compound & space group & system & theory & remark & calculated band gap [eV] \\
\hline
HfFeAl5 & P4/mmm, tetragonal & -1.2% (110) biaxial strain & r²SCAN & - & 0.0 \\
Mn6SiGeC2 & I-42m, tetragonal & - & HSE06 & doubtful: it relaxed to a cell whose proportions differ from the given one's by over 8% & 0.0 \\
LaSmRh4Si4 & Cmmm, orthorhombic & -1% (010) biaxial strain & HSE06 & - & 0.0 \\
MgV5O12 & C2 & - & HSE12s & - & 1.7 \\